Calculated properties

Task: estimate the ωB97M-V//r2SCAN+rVV10 result for HfBr4 adsorbed on α-cristobalite SiO2(101) with 2.4 OSiMe3 and 2.4 OH per nm² (coverage 0.61 per nm², intact) (remark: not checked against measurements; distant slab atoms move, so it may depend on the cell's size; one of several forms of this termination).
Answer: binding energy to the surface (negative if bound) -1.07 eV

Q: What does r2SCAN+rVV10 give for MoOCl₄ on Si(100)(2×1) with a single OH and a single H on each dimer, the OH groups aligned on one side of the row (adsorbed as the whole molecule, 0.85 per square nanometre) (remark: not checked against measurements; the gap nearly closes, so it's sensitive to the cell and method; at best metastable, as a reacted form is lower in r2SCAN+rVV10)?
A: The binding energy to the surface (negative if bound) is -1.33 eV.